Computed values

rhombohedral NaHgN3O6 (R3, No. 146)
functional: MACE-MPA-0 (machine-learned potential)
bulk modulus B0: 14 GPa